DFT results

formula	system	method	remark	combined contribution of all selenium atoms to the net spin magnetisation [electrons]	combined contribution of all silicon atoms to the net spin magnetisation [electrons]	combined contribution of all zinc atoms to the net spin magnetisation [electrons]
diamond cubic Si	substitutional zinc paired with substitutional selenium, Q = +1, S = 1/2, point group ~Cs	DD-PBE0 on HSE06 geometries	probably depends on the cell's size	0.01	0.90	0.09